Relaxed structures from a DFT study of these cases:
- C on O's site with added H near the interface of amorphous Al2O3 on amorphous In3GaZn2O8
- C on O's site near the interface of amorphous Al2O3 on amorphous In3GaZn2O8

They can include metastable forms and reference structures, such as a clean host or a free molecule. Learned potentials proposed many of the starting structures, and made any amorphous part.

A periodic cell (Al52CGa10HIn30O157Zn20, charge +5), relaxed in r2SCAN:
271
Lattice="11 0 0 0 11 0 0 0 26.1985" pbc="T T T"
O 0.381 10.122 0.201
In 8.347 3.476 0.348
O 7.563 9.358 0.282
Zn 3.602 0.241 0.639
In 2.593 3.593 0.587
Zn 6.866 0.107 0.676
O 5.607 7.05 0.687
O 6.029 3.107 1.122
Ga 5.744 5.145 1.072
In 3.525 7.422 1.115
In 9.454 9.181 1.072
O 9.251 5.11 1.228
In 10.997 6.215 1.221
O 1.376 7.809 1.185
O 3.844 5.125 1.496
Zn 0.082 2.279 1.593
O 3.345 9.638 1.69
O 3.425 1.86 1.789
O 9.213 2.225 1.77
Zn 1.422 9.799 1.941
O 5.937 10.874 2.448
O 1.441 3.408 2.529
O 9.509 7.518 2.486
In 5.433 1.913 2.643
O 0.897 0.699 2.653
O 8.952 10.453 2.656
O 6.537 5.423 2.791
Zn 8.47 5.747 2.882
O 4.129 7.38 3.188
Ga 2.381 1.749 3.39
Zn 3.788 4.628 3.355
O 0.788 6.323 3.47
Zn 8.831 2.589 3.572
In 4.22 9.598 3.584
Ga 10.438 10.944 3.591
O 0.439 9.339 3.751
O 7.121 1.819 4.042
Ga 10.576 7.649 3.961
O 4.528 3.067 4.09
In 7.31 10.583 4.1
O 9.494 4.333 4.201
In 6.027 6.917 4.193
O 3.452 0.412 4.321
In 0.642 4.364 4.31
Zn 2.63 6.908 4.389
O 5.931 9.047 4.714
O 10.013 1.309 4.757
O 2.689 5.074 4.898
O 8.065 6.718 4.89
O 1.667 2.541 5.021
O 3.085 8.518 5.381
O 8.823 9.965 5.524
In 5.776 2.438 5.649
Zn 1.259 9.031 5.577
O 10.791 7.694 5.844
Zn 0.653 1.292 5.945
In 8.529 4.835 5.977
O 5.256 6.569 6.12
Zn 3.368 0.404 6.274
O 6.782 0.663 6.304
In 8.854 0.888 6.528
In 8.569 8.152 6.495
In 2.531 3.851 6.619
O 6.693 4.021 6.599
O 1.521 10.614 6.568
O 0.465 4.541 6.684
O 3.986 2.239 6.771
In 4.726 8.416 6.806
O 9.001 2.963 7.147
O 9.007 6.291 7.444
Zn 0.043 6.378 7.373
Zn 5.57 5.31 7.506
O 10.649 0.997 7.604
O 4.292 10.323 7.62
O 6.838 8.684 7.748
O 3.793 4.754 8.133
Ga 0.504 10.422 8.122
In 6.32 10.819 8.142
In 10.816 3.133 8.386
O 10.128 9.166 8.38
O 1.842 2.592 8.498
In 7.58 3.141 8.707
H 8.931 10.304 8.656
O 6.003 1.835 8.805
O 8.374 0.072 8.94
In 3.99 2.654 8.86
O 4.307 7.915 8.996
Zn 8.414 5.883 9.23
O 6.633 4.969 9.25
Zn 3.495 6.143 9.412
C 0.6 6.324 9.363
O 9.335 4.22 9.551
O 1.522 10.341 9.605
O 1.252 5.294 9.703
In 6.347 8.154 9.783
In 3.599 9.979 9.791
Ga 9.995 8.473 10.073
O 3.702 1.074 10.237
Zn 1.502 1.275 10.164
O 5.819 10.187 10.159
O 10.613 1.938 10.255
O 0.237 7.102 10.349
O 8.384 7.537 10.255
Zn 5.874 1.261 10.738
O 4.57 3.366 10.768
O 7.736 2.116 10.918
In 9.22 0.564 10.964
O 3.191 6.412 11.243
O 6.037 6.639 11.296
In 6.026 4.563 11.412
In 9.399 3.393 11.502
O 9.885 9.653 11.511
O 3.64 9.563 11.943
Ga 3.532 2.308 11.985
O 1.928 1.393 12.075
In 1.726 5.298 12.076
Zn 7.848 6.885 12.127
O 7.925 4.811 12.348
O 10.981 4.225 12.389
In 4.484 7.574 12.375
O 5.089 1.373 12.678
O 6.199 8.751 12.749
O 3.005 3.841 12.906
Zn 5.293 10.429 12.857
O 9.892 1.335 12.978
Ga 9.969 9.056 13.309
Ga 0.725 1.401 13.42
O 8.684 7.755 13.536
O 0.601 8.301 13.637
In 2.368 9.456 13.585
O 5.756 4.012 13.691
O 3.325 7.555 14.012
Al 7.623 4.376 14.124
Ga 5.96 2.129 14.163
Al 0 4.288 14.165
O 1.136 5.613 14.177
O 7.736 2.578 14.377
Zn 3.881 4.524 14.413
O 1.247 10.974 14.458
O 0.77 2.787 14.61
In 7.12 8.764 14.617
O 6.32 10.763 14.591
O 9.393 4.722 14.7
O 9.424 10.041 14.8
Al 0.771 7.124 14.97
In 9.105 1.167 15.166
O 7.224 5.77 15.235
O 3.064 9.482 15.622
O 5.229 1.776 15.849
O 4.059 5.84 15.84
Al 8.934 6.055 15.836
O 10.192 7.328 15.803
Al 3.63 7.725 15.851
O 5.62 7.799 15.895
O 2.971 3.607 16.169
Al 1.812 10.592 16.203
Al 6.081 0.234 16.287
O 1.919 7.003 16.266
Al 9.773 9.035 16.307
Al 1.161 2.675 16.391
Al 5.775 5.973 16.355
O 10.321 2.126 16.629
Al 2.264 5.251 16.623
O 8.065 8.601 16.579
O 7.779 0.517 16.734
O 2.029 1.213 16.797
O 0.562 4.368 16.793
Al 4.489 3.005 16.94
O 0.3 9.78 16.885
O 5.74 4.275 17.131
O 5.469 9.952 17.331
Al 9.77 3.628 17.436
O 8.866 5.18 17.356
Al 6.528 8.377 17.467
O 3.875 7.824 17.821
O 8.03 2.944 17.853
O 6.652 6.498 17.905
Al 7.271 4.53 18.06
O 2.59 10.326 18.139
Al 7.911 1.283 18.334
Al 4.085 9.482 18.328
O 4.188 2.108 18.392
O 2.487 5.335 18.377
Al 0.847 9.67 18.632
Al 2.517 1.194 18.657
O 1.397 2.65 18.735
Al 2.71 7.003 18.885
O 6.457 0.657 19.137
O 1.341 8.054 19.134
O 10.193 3.56 19.206
Al 1.142 4.416 19.188
O 6.823 8.63 19.211
O 10.16 9.139 19.22
O 9.331 0.923 19.335
O 0.809 0.268 19.52
Al 10.882 1.899 19.529
O 0.043 5.787 19.484
Al 7.233 6.892 19.657
O 7.524 4.837 19.82
Al 5.064 1.62 19.903
Al 10.69 7.497 19.913
Al 9.435 5.107 20.047
O 8.939 6.885 20.05
O 4.528 9.434 20.112
Al 9.475 10.384 20.229
O 3.365 0.946 20.334
Al 6.38 10.064 20.284
O 3.444 6.811 20.479
O 5.948 6.467 20.837
O 5.923 2.922 20.883
O 1.882 4.331 20.897
O 7.978 10.245 21.063
Al 4.815 7.824 21.243
O 0.45 1.952 21.253
Al 6.137 4.722 21.277
Al 0.955 0.226 21.434
O 5.573 0.45 21.374
Al 3.799 10.564 21.435
O 2.105 9.873 21.537
Al 2.983 5.545 21.613
O 0.188 7.469 21.628
O 9.81 4.694 21.741
O 10.425 10.412 21.697
O 6.146 8.841 21.936
Al 1.417 3.106 22.091
Al 6.46 1.794 22.204
O 4.396 4.622 22.181
Al 1.738 8.182 22.379
Al 0.184 5.792 22.579
O 3.644 8.238 22.578
Al 7.59 9.501 22.614
O 8.157 2.168 22.699
O 7.195 4.804 22.797
O 1.947 6.332 22.791
O 2.829 2.405 22.946
Al 8.76 3.902 22.934
O 3.988 10.887 23.269
O 1.008 0.465 23.394
O 0.742 4.063 23.351
O 9.014 8.839 23.442
Al 10.471 9.963 23.381
Al 4.165 3.435 23.487
O 7.069 10.933 23.637
O 5.616 2.408 23.651
Al 2.664 0.865 23.825
O 0.785 8.836 23.875
O 10.171 5.985 23.998
Al 8.36 1.167 24.2
Al 6.589 5.678 24.239
O 5.037 6.361 24.159
Al 4.134 7.809 24.199
Al 5.403 10.675 24.305
O 9.818 0.24 24.537
Al 9.303 7.377 24.454
O 9.322 3.536 24.602
O 5.373 8.996 24.841
Al 0.037 3.979 24.938
O 7.609 7.024 24.852
Al 0.506 0.652 25.279
O 4.041 3.374 25.275
O 2.829 7.988 25.361
O 2.33 0.679 25.503
Al 5.729 2.563 25.543
O 7.492 1.713 25.648
O 6.613 4.515 25.58
Al 1.074 8.477 25.628
O 5.218 0.69 25.773
O 0.394 2.363 25.835
Al 6.546 8.085 25.826
O 10.278 7.801 25.892
O 1.01 4.88 26.147

A periodic cell (Al52CGa10HIn30O157Zn20, charge +5), relaxed in r2SCAN:
271
Lattice="11 0 0 0 11 0 0 0 26.1985" pbc="T T T"
O 0.341 10.077 0.227
O 7.575 9.379 0.28
In 8.326 3.478 0.405
Zn 3.605 0.198 0.634
In 2.611 3.593 0.64
Zn 6.887 0.125 0.686
O 5.591 7.085 0.704
O 6.024 3.128 1.131
Ga 5.749 5.18 1.082
In 3.506 7.421 1.134
In 9.451 9.144 1.083
In 10.974 6.186 1.219
O 1.352 7.779 1.178
O 9.207 5.123 1.256
O 3.85 5.138 1.509
Zn 0.098 2.2 1.644
O 3.33 9.61 1.71
O 3.421 1.815 1.771
O 9.231 2.222 1.797
Zn 1.409 9.772 1.977
O 1.454 3.375 2.529
O 9.524 7.501 2.484
O 5.944 10.843 2.457
In 5.434 1.885 2.619
O 0.907 0.66 2.712
O 8.956 10.426 2.681
O 6.52 5.426 2.818
Zn 8.47 5.728 2.938
O 4.148 7.364 3.209
Ga 2.429 1.738 3.417
Zn 3.869 4.646 3.379
O 0.794 6.302 3.474
Zn 8.852 2.556 3.616
In 4.243 9.579 3.591
Ga 10.429 10.898 3.649
O 0.439 9.294 3.78
O 7.105 1.829 3.996
Ga 10.565 7.61 3.987
O 4.453 2.993 4.064
In 7.321 10.599 4.149
O 9.524 4.313 4.217
In 6.063 6.914 4.247
O 3.468 0.38 4.344
In 0.666 4.346 4.301
Zn 2.636 6.901 4.397
O 5.94 9.039 4.749
O 9.995 1.272 4.806
O 2.718 5.066 4.895
O 8.126 6.715 4.906
O 1.669 2.53 5.027
O 3.111 8.494 5.41
O 8.859 9.941 5.546
In 5.764 2.404 5.62
Zn 1.279 8.992 5.598
Zn 0.66 1.269 5.941
O 10.829 7.641 5.869
In 8.553 4.802 6.003
O 6.784 0.636 6.242
O 5.309 6.565 6.179
Zn 3.37 0.387 6.296
O 6.683 4.022 6.452
In 2.557 3.838 6.602
In 8.644 8.155 6.569
O 1.534 10.583 6.575
In 8.89 0.816 6.655
O 0.517 4.513 6.73
O 3.975 2.232 6.78
In 4.775 8.427 6.803
O 9.032 2.979 7.166
Zn 0.067 6.333 7.401
Zn 5.637 5.224 7.501
O 9.033 6.257 7.485
O 10.746 1.018 7.64
O 4.326 10.32 7.647
O 6.867 8.692 7.776
O 3.809 4.769 8.118
Ga 0.516 10.397 8.137
In 6.37 10.844 8.129
O 10.179 9.102 8.338
In 10.842 3.12 8.428
O 1.867 2.588 8.614
O 8.294 0.525 8.771
O 5.923 1.861 8.825
In 7.691 2.908 8.804
In 3.986 2.68 8.885
O 4.32 7.917 9.047
O 6.687 4.806 9.237
Zn 8.436 5.745 9.243
Zn 3.593 6.14 9.379
C 0.581 6.276 9.418
O 1.571 10.329 9.612
O 9.369 4.121 9.673
O 1.197 5.239 9.81
In 6.371 8.135 9.787
In 3.651 10.018 9.778
Ga 9.936 8.446 10.012
Zn 1.496 1.254 10.181
O 8.369 7.444 10.246
O 5.887 10.174 10.165
O 3.785 1.091 10.31
O 10.61 1.88 10.306
O 0.24 7.112 10.366
In 9.136 0.503 10.723
Zn 5.87 1.169 10.731
O 4.383 3.587 10.762
O 7.66 2.112 11.024
H 2.336 7.377 11.067
O 2.947 6.638 11.221
O 5.938 6.551 11.26
In 6.114 4.427 11.356
O 9.81 9.647 11.436
In 9.413 3.249 11.652
O 3.682 9.519 11.93
Ga 3.54 2.343 11.97
O 1.94 1.421 12.076
In 1.611 5.154 12.096
Zn 7.85 6.824 12.117
O 7.928 4.801 12.373
In 4.583 7.569 12.448
O 10.926 4.124 12.592
O 5.084 1.405 12.689
O 6.277 8.757 12.703
O 3.007 3.879 12.924
Zn 5.32 10.438 12.853
O 9.879 1.318 12.995
Ga 9.955 9.077 13.248
Ga 0.714 1.418 13.405
O 8.702 7.743 13.499
O 0.605 8.338 13.576
In 2.386 9.489 13.564
O 5.753 4.021 13.709
O 3.341 7.571 13.991
O 1.141 5.658 14.133
Ga 5.959 2.152 14.169
Al 7.627 4.39 14.151
O 7.734 2.589 14.385
Al 0.054 4.29 14.43
Zn 3.906 4.532 14.425
O 1.247 10.973 14.439
O 0.841 2.733 14.64
In 7.165 8.768 14.605
O 6.303 10.738 14.584
O 9.371 4.715 14.772
O 9.403 10.024 14.771
Al 0.767 7.164 14.921
In 9.123 1.169 15.13
O 7.216 5.803 15.238
O 3.084 9.505 15.598
O 4.051 5.871 15.833
O 10.199 7.345 15.779
Al 3.632 7.753 15.846
O 5.237 1.781 15.856
Al 8.924 6.087 15.856
O 5.622 7.824 15.879
O 2.989 3.63 16.183
O 1.917 7.051 16.22
Al 1.819 10.604 16.178
Al 6.081 0.234 16.276
Al 9.783 9.045 16.286
Al 1.192 2.681 16.422
Al 5.766 6.002 16.352
O 0.54 4.431 16.494
O 10.317 2.144 16.631
Al 2.264 5.291 16.569
O 8.08 8.588 16.579
O 7.786 0.522 16.709
O 2.059 1.21 16.792
Al 4.496 3.015 16.944
O 0.304 9.8 16.862
O 5.729 4.303 17.122
O 5.471 9.959 17.329
Al 9.695 3.626 17.396
O 8.852 5.214 17.384
Al 6.533 8.394 17.462
O 7.993 2.965 17.833
O 3.866 7.83 17.815
O 6.631 6.522 17.906
Al 7.243 4.562 18.067
O 2.597 10.329 18.134
Al 7.898 1.296 18.308
O 2.419 5.359 18.334
Al 4.088 9.487 18.327
O 4.188 2.139 18.403
Al 2.521 1.208 18.644
O 1.386 2.711 18.629
Al 0.85 9.696 18.612
Al 2.691 7.015 18.879
O 6.448 0.683 19.117
O 10.199 3.591 19.138
O 1.33 8.077 19.119
Al 1.148 4.441 19.241
O 6.816 8.653 19.209
O 10.159 9.175 19.201
O 9.325 0.949 19.308
O 0.823 0.314 19.474
Al 10.874 1.926 19.477
O 0.046 5.813 19.477
Al 7.22 6.916 19.662
O 7.51 4.865 19.819
Al 5.069 1.658 19.917
Al 10.679 7.528 19.895
Al 9.424 5.126 20
O 8.934 6.907 20.019
O 4.52 9.455 20.11
Al 9.46 10.412 20.209
O 3.352 0.983 20.333
Al 6.369 10.096 20.275
O 3.424 6.814 20.475
O 5.938 6.495 20.847
O 5.925 2.957 20.903
O 1.888 4.338 20.916
O 7.968 10.276 21.047
O 0.466 1.989 21.196
Al 4.8 7.848 21.249
Al 6.142 4.749 21.307
Al 0.957 0.26 21.411
O 5.577 0.492 21.358
Al 3.797 10.601 21.421
O 2.102 9.898 21.521
Al 2.968 5.572 21.645
O 0.161 7.512 21.614
O 9.848 4.666 21.657
O 10.423 10.447 21.666
O 6.123 8.887 21.942
Al 1.383 3.123 22.116
Al 6.495 1.827 22.229
O 4.383 4.651 22.21
Al 1.712 8.208 22.374
Al 0.112 5.815 22.54
O 3.612 8.227 22.58
Al 7.565 9.568 22.613
O 8.172 2.285 22.723
O 7.199 4.874 22.819
O 1.874 6.338 22.793
O 2.801 2.435 22.979
Al 8.832 4.083 23.012
O 3.998 10.914 23.243
O 0.998 0.503 23.355
O 0.672 4.064 23.378
O 8.982 8.883 23.427
Al 10.443 9.989 23.352
Al 4.154 3.45 23.506
O 7.07 0.027 23.608
O 5.607 2.432 23.663
Al 2.655 0.859 23.812
O 9.859 5.941 23.787
O 0.761 8.867 23.868
Al 8.414 1.294 24.211
O 4.998 6.387 24.184
Al 4.119 7.849 24.212
Al 6.557 5.719 24.26
Al 5.411 10.729 24.295
Al 9.229 7.399 24.417
O 9.824 0.263 24.527
O 9.354 3.457 24.663
O 5.361 9.045 24.84
O 7.554 7.077 24.866
Al 0.087 3.794 24.996
Al 0.517 0.571 25.287
O 4.025 3.374 25.295
O 2.808 8 25.366
O 2.333 0.519 25.467
Al 5.723 2.579 25.555
O 6.608 4.548 25.594
Al 1.052 8.461 25.625
O 7.489 1.732 25.67
O 5.218 0.71 25.783
O 10.272 7.741 25.833
Al 6.516 8.132 25.847
O 0.47 2.259 25.882
O 0.973 4.821 26.155

A periodic cell (Al52CGa10HIn30O157Zn20, charge +5), relaxed in r2SCAN:
271
Lattice="11 0 0 0 11 0 0 0 26.1985" pbc="T T T"
O 0.337 10.08 0.231
O 7.574 9.388 0.275
In 8.311 3.487 0.413
Zn 3.598 0.203 0.646
In 2.601 3.602 0.645
Zn 6.891 0.133 0.7
O 5.582 7.089 0.695
O 6.015 3.137 1.134
Ga 5.74 5.187 1.085
In 3.5 7.429 1.141
In 9.446 9.151 1.088
O 9.2 5.136 1.242
In 10.972 6.192 1.232
O 1.35 7.782 1.179
O 3.841 5.147 1.507
Zn 0.089 2.21 1.659
O 3.317 9.616 1.718
O 3.403 1.827 1.766
O 9.221 2.235 1.795
Zn 1.396 9.782 1.99
O 5.929 10.856 2.449
O 1.441 3.393 2.533
O 9.511 7.509 2.479
In 5.413 1.895 2.619
O 0.894 0.671 2.723
O 8.939 10.448 2.667
O 6.516 5.44 2.815
Zn 8.465 5.737 2.93
O 4.139 7.362 3.21
Ga 2.419 1.76 3.421
Zn 3.85 4.674 3.384
O 0.77 6.315 3.478
Zn 8.83 2.582 3.61
In 4.224 9.586 3.601
Ga 10.405 10.908 3.656
O 0.413 9.301 3.773
O 7.086 1.853 3.984
Ga 10.534 7.617 3.997
O 4.424 3.01 4.053
In 7.3 10.616 4.141
O 9.506 4.334 4.213
In 6.064 6.929 4.245
O 3.464 0.402 4.336
In 0.649 4.362 4.312
Zn 2.621 6.918 4.401
O 5.931 9.051 4.736
O 9.98 1.306 4.791
O 2.7 5.087 4.901
O 8.134 6.747 4.9
O 1.659 2.553 5.03
O 3.099 8.519 5.396
O 8.863 9.967 5.516
In 5.737 2.426 5.612
Zn 1.265 9.012 5.588
Zn 0.639 1.3 5.935
O 10.82 7.663 5.875
In 8.536 4.829 6.002
O 6.753 0.651 6.213
O 5.3 6.579 6.167
Zn 3.349 0.413 6.287
O 6.661 4.047 6.429
In 8.864 0.847 6.619
In 2.538 3.866 6.617
In 8.648 8.188 6.572
O 1.511 10.61 6.553
O 0.493 4.533 6.726
O 3.953 2.253 6.78
In 4.764 8.438 6.803
O 9.006 3.007 7.167
Zn 0.059 6.354 7.412
Zn 5.61 5.236 7.495
O 9.025 6.275 7.484
O 10.72 1.043 7.627
O 4.29 10.339 7.631
O 6.877 8.732 7.742
O 3.797 4.781 8.126
Ga 0.502 10.425 8.118
In 6.319 10.871 8.105
O 10.16 9.141 8.336
In 10.813 3.133 8.432
O 1.834 2.608 8.602
O 8.251 0.551 8.693
O 5.883 1.869 8.823
In 7.657 2.912 8.797
In 3.947 2.687 8.895
O 4.369 7.948 8.992
O 6.688 4.813 9.218
Zn 8.446 5.749 9.245
Zn 3.553 6.175 9.381
C 0.59 6.301 9.421
O 1.544 10.337 9.599
O 9.349 4.107 9.7
In 6.404 8.162 9.749
O 1.217 5.27 9.796
In 3.626 9.99 9.777
Ga 9.979 8.455 10.007
Zn 1.49 1.25 10.161
O 8.404 7.47 10.214
O 5.882 10.197 10.15
O 3.696 1.083 10.321
O 10.564 1.843 10.306
O 0.23 7.106 10.39
In 9.074 0.456 10.608
Zn 5.787 1.204 10.741
O 4.472 3.489 10.789
O 7.645 2.035 11.024
O 3.152 6.598 11.157
In 6.111 4.501 11.333
O 6.082 6.594 11.258
O 9.812 9.672 11.426
In 9.377 3.188 11.663
O 3.68 9.6 11.938
O 1.79 1.717 12.046
Ga 3.507 2.425 12.018
In 1.739 5.483 12.067
Zn 7.893 6.85 12.089
H 0.782 3.206 12.19
O 7.983 4.759 12.344
In 4.55 7.589 12.308
O 0.176 3.959 12.406
O 5.008 1.416 12.734
O 6.235 8.77 12.714
O 2.985 3.996 12.926
Zn 5.306 10.453 12.865
O 9.887 1.369 13.068
Ga 9.947 9.108 13.236
Ga 0.712 1.335 13.472
O 8.711 7.762 13.488
O 0.585 8.386 13.632
In 2.42 9.403 13.566
O 5.781 4.033 13.684
O 0.949 5.76 13.963
O 3.401 7.526 13.964
Al 7.649 4.372 14.114
Ga 5.943 2.155 14.171
O 7.716 2.586 14.41
Zn 3.966 4.579 14.387
O 1.347 10.945 14.434
Al 0.156 4.293 14.504
O 0.886 2.708 14.639
In 7.147 8.747 14.589
O 6.341 10.748 14.576
O 9.431 4.683 14.664
O 9.433 10.043 14.775
Al 0.727 7.174 14.939
In 9.095 1.165 15.137
O 7.263 5.769 15.228
O 3.121 9.476 15.604
O 4.088 5.855 15.841
Al 8.976 5.987 15.83
O 10.173 7.317 15.819
Al 3.664 7.731 15.815
O 5.252 1.761 15.869
O 5.649 7.795 15.886
O 3.037 3.602 16.2
O 1.951 7.017 16.159
Al 1.859 10.577 16.192
Al 6.095 0.214 16.265
O 0.678 4.5 16.341
Al 5.809 5.985 16.34
Al 9.777 9.043 16.28
Al 1.225 2.708 16.43
O 10.306 2.192 16.62
Al 2.355 5.283 16.569
O 8.069 8.646 16.575
O 7.788 0.515 16.733
O 2.03 1.198 16.812
O 0.321 9.772 16.854
Al 4.521 2.986 16.957
O 5.73 4.295 17.123
O 8.835 5.093 17.342
O 5.48 9.941 17.32
Al 9.528 3.475 17.507
Al 6.55 8.387 17.462
O 3.881 7.81 17.816
O 7.874 2.898 17.932
O 6.671 6.496 17.905
Al 7.204 4.553 18.099
O 2.606 10.309 18.128
O 2.451 5.354 18.339
Al 4.102 9.469 18.322
Al 7.853 1.217 18.359
O 4.184 2.119 18.422
O 1.362 2.729 18.62
Al 0.855 9.675 18.607
Al 2.51 1.192 18.65
Al 2.718 7.008 18.89
O 6.409 0.616 19.148
O 1.335 8.046 19.102
O 10.124 3.53 19.183
O 6.817 8.629 19.216
O 10.174 9.149 19.209
O 9.322 0.904 19.307
Al 1.199 4.441 19.258
O 0.834 0.309 19.464
Al 10.867 1.904 19.499
O 0.044 5.762 19.456
Al 7.228 6.898 19.672
O 7.509 4.856 19.838
Al 5.053 1.63 19.942
Al 10.694 7.492 19.884
Al 9.427 5.094 20.021
O 8.949 6.878 20.005
O 4.515 9.431 20.116
Al 9.458 10.373 20.221
O 3.334 0.961 20.348
Al 6.357 10.059 20.301
O 3.424 6.799 20.494
O 5.922 2.931 20.914
O 1.901 4.327 20.933
O 5.937 6.479 20.85
O 7.965 10.259 21.058
O 0.476 1.975 21.201
Al 6.138 4.729 21.321
Al 4.802 7.83 21.262
Al 0.965 0.244 21.415
O 5.559 0.468 21.383
Al 3.789 10.573 21.436
O 2.093 9.872 21.515
O 0.174 7.475 21.603
O 9.853 4.659 21.677
Al 2.974 5.565 21.672
O 10.428 10.435 21.668
O 6.13 8.871 21.945
Al 1.385 3.111 22.131
Al 6.491 1.797 22.248
O 4.386 4.635 22.22
Al 1.709 8.194 22.382
Al 0.117 5.801 22.565
O 3.612 8.228 22.583
Al 7.562 9.568 22.633
O 8.169 2.281 22.719
O 7.198 4.869 22.825
O 1.88 6.328 22.818
O 2.8 2.424 22.988
Al 8.822 4.068 23.016
O 3.985 10.898 23.258
O 0.998 0.487 23.354
O 0.673 4.056 23.389
O 8.986 8.885 23.436
Al 10.448 9.995 23.361
Al 4.154 3.437 23.517
O 7.063 0.04 23.607
O 5.604 2.42 23.673
Al 2.649 0.85 23.823
O 9.864 5.936 23.81
O 0.755 8.855 23.867
Al 8.426 1.321 24.226
O 4.998 6.394 24.164
Al 4.12 7.857 24.218
Al 6.554 5.724 24.262
Al 5.407 10.737 24.307
Al 9.231 7.4 24.428
O 9.825 0.272 24.531
O 9.346 3.429 24.66
O 5.367 9.049 24.837
O 7.552 7.082 24.865
Al 0.076 3.795 25.007
Al 0.512 0.575 25.307
O 4.02 3.377 25.3
O 2.809 8.011 25.369
O 2.324 0.522 25.477
Al 5.714 2.577 25.566
O 6.602 4.554 25.594
Al 1.049 8.462 25.631
O 7.481 1.736 25.677
O 5.209 0.714 25.793
O 10.27 7.748 25.84
O 0.463 2.264 25.892
Al 6.518 8.138 25.85
O 0.964 4.827 26.157
